[rev-vdW-DF2] CH3CHI adsorbed on Ru(0001) precovered with 5.9 Cl per nm², 1.02 nm² cell: shortest bond from adsorbate C to surface Ru = 2.09 Å, shortest bond from adsorbate I to surface Ru = 2.70 Å, C-H bond length within the adsorbate = 1.10 Å, C-C bond length within the adsorbate = 1.50 Å, C-I bond length within the adsorbate = 2.37 Å